r2SCAN on HSE06 geometries predicts that Ti replacing Mg next to a vacancy on the Mg sublattice in MgO (charge -2, spin 1, about C2v symmetry) has a combined contribution of all magnesium atoms to the net spin magnetisation of 0.07 electrons, a combined contribution of all oxygen atoms to the net spin magnetisation of 0.26 electrons and a combined contribution of all titanium atoms to the net spin magnetisation of 1.67 electrons.